Simulation summary

According to PET-MAD-S 1.6 (machine-learned potential), neutral antisite P on the As sublattice (site 1 of 2) in Sc₆As₃PS₂ in C2/m, monoclinic (36-atom supercell, elemental reference states) has a defect formation energy of -0.24 eV.
According to r2SCAN+rVV10, a neutral vacant N site in HfZnN₂ in I4̄2d, tetragonal (32-atom supercell, elemental reference states) (remark: doubtful: it includes the strain energy of another functional's geometry) has a defect formation energy of 4.07 eV.
At the r2SCAN-L level, a neutral vacant W site in WK₃S₄ in I4̄3m, cubic (32-atom supercell, elemental reference states) (remark: doubtful: it includes the strain energy of another functional's geometry) shows a defect formation energy of 4.11 eV.
At the r²SCAN level, a neutral vacant O site (site 2 of 2) in HfPbSc₂O₆ in R3, rhombohedral (40-atom supercell, elemental reference states) shows a defect formation energy of 6.37 eV.
At the PBEsol level, a neutral Ti vacancy in Ti2WCo in P4/mmm (32-atom cell, from the pure elements) shows a defect formation energy of 3.54 eV.
According to PET-OMAD-S (machine-learned potential), neutral antisite W on the Mo sublattice in MoW₂Ta in Imm2, orthorhombic (36-atom supercell, elemental reference states) has a defect formation energy of 0.04 eV.
According to r²SCAN, a neutral native H interstitial in NiSrH₆ in R3̄m, rhombohedral (32-atom supercell, elemental reference states) has a defect formation energy of 1.30 eV.
At the r2SCAN+D3(BJ)+SOC level, a neutral La vacancy in LaRuGe3 in I4mm (25-atom cell, from the pure elements) (remark: doubtful: it includes the strain energy of another functional's geometry) shows a defect formation energy of 5.46 eV.
According to r²SCAN, a neutral N interstitial in Mg3La4Ag in P4/mmm (32-atom cell, from the pure elements) has a defect formation energy of -2.72 eV.
According to HSE06, a neutral V vacancy (14-fold site) in Ti4V9 in R-3m (52-atom cell, Ti-rich) (remark: doubtful: it includes the strain energy of another functional's geometry) has a defect formation energy of 1.44 eV.
According to rVV10, neutral antisite Ga on the B sublattice in Ga₄BAs₅ in I4̄, tetragonal (40-atom supercell, elemental reference states) (remark: doubtful: it includes the strain energy of another functional's geometry) has a defect formation energy of -0.19 eV.
At the SevenNet-l3i5 (machine-learned potential) level, a neutral vacant Pt site (next to 2 Co, 8 Pt and 2 Sn) in SnPt₆Co in P4/mmm, tetragonal (32-atom supercell, elemental reference states) shows a defect formation energy of 0.83 eV.
According to rMS-RPBEl, a neutral vacant P site (next to 4 Ga) in ordered Ga₂.₅Al₀.₅N₂P in P3, trigonal (36-atom supercell, elemental reference states) (remark: doubtful: it includes the strain energy of another functional's geometry) has a defect formation energy of 2.03 eV.
According to r2SCAN-L, a neutral vacant Sr site in Rh₂LaSrN₂ in P4̄m2, tetragonal (24-atom supercell, elemental reference states) (remark: doubtful: it includes the strain energy of another functional's geometry) has a defect formation energy of 3.76 eV.
At the BLYP level, a neutral O vacancy in SnB2TiO6 in R-3 (40-atom cell, from the pure elements) (remark: doubtful: it includes the strain energy of another functional's geometry) shows a defect formation energy of 6.16 eV.
According to BEEF-vdW, a neutral La vacancy in La2Ni3IrSn4 in P-4m2 (30-atom cell, from the pure elements) (remark: doubtful: it includes the strain energy of another functional's geometry) has a defect formation energy of 3.79 eV.
According to PBEsol, a neutral Ni-on-V antisite in V6PtNi in Pm-3 (32-atom cell, from the pure elements) has a defect formation energy of 0.22 eV.
According to PBEsol, neutral antisite Pt on the Pd sublattice in PdPt₆Mg in Fm3̄m, cubic (32-atom supercell, elemental reference states) has a defect formation energy of 0.02 eV.
According to PET-OMat-S (machine-learned potential), a neutral Co-on-Mn antisite (site 2 of 2) in Mn6IrCo in P-6m2 (24-atom cell, from the pure elements) has a defect formation energy of 0.29 eV.
According to vdW-DF2, a neutral vacant Cu site (next to 3 Ag, 5 Co and 4 Cu) in Cu₃Ag₂Co₃ in Cm, monoclinic (24-atom supercell, elemental reference states) (remark: doubtful: it includes the strain energy of another functional's geometry) has a defect formation energy of 0.39 eV.
At the PET-OMat-S (machine-learned potential) level, a neutral native In interstitial in In₅NP₂As₂ in Cm, monoclinic (30-atom supercell, elemental reference states) shows a defect formation energy of 1.89 eV.
According to PBEsol, a neutral Sn-on-Sb antisite in Ag2SnSbTe4 in P2/m (32-atom cell, from the pure elements) has a defect formation energy of -0.37 eV.
At the r2SCAN+rVV10 level, a neutral K interstitial in K3Ag3Sb2 in R-3m (32-atom cell, from the pure elements) shows a defect formation energy of 1.02 eV.
According to r²SCAN, a neutral vacant Zr site (11-fold site) in Zr₂Ge in P31m, trigonal (27-atom supercell, Ge-rich conditions) has a defect formation energy of 2.40 eV.